Simulation summary

GGA-PBEsol predicts that Fe7Co4Ni3 (P4mm, #99) has a net magnetization of 2.0 μ_B/atom.